Computed values

compound & symmetry & system & theory & remark & formation energy [eV] \\
\hline
Hf$_4$ZrSe$_5$Te$_5$ & P3m1 & neutral Se monovacancy (VSe) (site 3 of 5), 45-atom cell, from the pure elements & HSE06+D3(BJ) & doubtful: it includes the strain energy of another functional's geometry & 4.05 \\
MgSe$_2$ & Pnnm & neutral Mg monovacancy (VMg), 24-atom cell, Se-rich & r2SCAN meta-GGA & - & 1.71 \\
KAgSiF$_6$ & P312 & neutral O interstitial (O$_{i}$), 27-atom cell, from the pure elements & DFT (PBEsol) & - & 1.61 \\
Ti$_4$N$_2$PSb & P$\bar{6}$m2 & neutral Sb monovacancy (VSb), 32-atom cell, from the pure elements & optB88-vdW & doubtful: it includes the strain energy of another functional's geometry & 0.51 \\
Zr$_2$Ta$_4$C$_5$Si & Pm & neutral C monovacancy (VC) (site 1 of 5), 24-atom cell, from the pure elements & HSE06 hybrid DFT & doubtful: it includes the strain energy of another functional's geometry & 0.52 \\
Co$_4$Ni$_3$Ag & P2/m & neutral Co monovacancy (VCo) (next to 4 Ag, 6 Co and 2 Ni), 32-atom cell, from the pure elements & DFT (PBEsol) & - & 0.86 \\
Y$_3$AuAl$_3$Si$_2$ & P31m & neutral Al monovacancy (VAl), 54-atom cell, from the pure elements & r2SCAN meta-GGA & - & 0.68 \\
ScRhNi$_2$B & P4/mmm & neutral Rh monovacancy (VRh), 30-atom cell, from the pure elements & r2SCAN meta-GGA & - & -0.01 \\
Ag2SnSb & P21/m & neutral Sn vacancy, 32-atom cell, from the pure elements & PET-MAD-S 1.6 (machine-learned potential) & - & 0.37 \\
ScMnAlS$_4$ & Imma & neutral Sc antisite on the Mn site (ScMn), 28-atom cell, from the pure elements & SCAN+rVV10 & doubtful: it includes the strain energy of another functional's geometry & -2.67 \\
Mg$_4$Ag$_3$ & R$\bar{3}$ & neutral Mg monovacancy (VMg) (next to 7 Ag and 7 Mg), 28-atom cell, Ag-rich & r2SCAN meta-GGA & doubtful & 0.00 \\
TiSnS3Se & - & neutral Ti vacancy in a sheet, 36-atom cell, from the pure elements & r2SCAN meta-GGA & - & 4.99 \\
Ag$_{14}$GaGe & Amm2 & neutral N interstitial (N$_{i}$), 32-atom cell, from the pure elements & r2SCAN+SOC & doubtful: it includes the strain energy of another functional's geometry & 1.85 \\
TiSnS$_4$ & P3m1 & neutral Sn monovacancy (VSn) (site 2 of 2), 36-atom cell, from the pure elements & r2SCAN+D3(BJ) & - & 6.20 \\
RbAuC$_2$ & P4/mmm & neutral Rb self-interstitial (Rb$_{i}$), 32-atom cell, from the pure elements & r2SCAN+D3(BJ) & - & -0.35 \\
Zr$_2$MoRh & P4/mmm & neutral Mo monovacancy (VMo), 32-atom cell, from the pure elements & MACE-MPA-0 (machine-learned potential) & - & 1.42 \\
Na$_2$BaSiSe$_4$ & I$\bar{4}$2m & neutral Se antisite on the Na site (SeNa), 32-atom cell, from the pure elements & DFT (PBEsol) & - & 3.21 \\
Hf$_5$Al$_{11}$ & P4mm & neutral H interstitial (H$_{i}$), 32-atom cell, Hf-rich & PET-OMAD-S (machine-learned potential) & - & 0.12 \\
Pb$_2$CdSnSe$_4$ & P2/m & neutral Sn antisite on the Cd site (SnCd), 32-atom cell, from the pure elements & HSE06 hybrid DFT & doubtful: it includes the strain energy of another functional's geometry & 0.31 \\
PtCu2Al2 & P3m1 & neutral Pt vacancy, 30-atom cell, from the pure elements & r2SCAN-L & doubtful: it includes the strain energy of another functional's geometry & 2.83 \\
Co$_4$Ni$_3$ & P6$_3$/m & neutral Ni monovacancy (VNi), 28-atom cell, Ni-rich & MACE-MPA-0 (machine-learned potential) & - & 1.69 \\
Y$_2$IrRh$_3$Ge$_4$ & P$\bar{4}$m2 & neutral Ir self-interstitial (Ir$_{i}$), 30-atom cell, from the pure elements & r2SCAN meta-GGA & - & 2.17 \\
Ca$_2$Pd$_4$InSn & P$\bar{3}$m1 & neutral Ca antisite on the Sn site (CaSn), 32-atom cell, from the pure elements & PET-MAD-S 1.6 (machine-learned potential) & - & 0.71 \\
V7Ru & Im-3m & neutral V vacancy (next to 8 V), 32-atom cell, Ru-rich & HSE06 hybrid DFT & doubtful: it includes the strain energy of another functional's geometry & 2.25 \\
Sc$_5$Si$_2$As & Fmmm & neutral As monovacancy (VAs), 32-atom cell, from the pure elements & DFT (PBEsol) & doubtful: it relaxed to a cell whose proportions differ from the given one's by over 8% & 4.54 \\
MoIrCo$_2$ & P4/mmm & neutral Co monovacancy (VCo), 32-atom cell, from the pure elements & r2SCAN meta-GGA & doubtful & 1.81 \\
TiFeSi & P-62m & neutral Ti vacancy, 27-atom cell, from the pure elements & r2SCAN meta-GGA & - & 3.41 \\
TaNb$_2$WC$_3$ & R3m & neutral W antisite on the Ta site (WTa), 28-atom cell, from the pure elements & r2SCAN+SOC & doubtful: it includes the strain energy of another functional's geometry & 0.89 \\
CsCl-type YAg & - & neutral Y antisite on the Ag site (YAg), 32-atom cell, Ag-rich & r2SCAN meta-GGA & - & 2.64 \\
Mg$_2$Cd$_3$S$_5$ & R3m & neutral S monovacancy (VS) (site 4 of 5), 30-atom cell, from the pure elements & HSE06 hybrid DFT & doubtful: it includes the strain energy of another functional's geometry & 3.29 \\
LaYCu2O2Te2 & P4mm & neutral Cu-on-Y antisite, 32-atom cell, from the pure elements & MACE-MPA-0+D3(BJ) (machine-learned potential) & - & 7.24 \\
MgCd$_2$Zn$_4$Te$_7$ & R3m & neutral O interstitial (O$_{i}$), 42-atom cell, from the pure elements & DFT (PBEsol) & - & -0.53 \\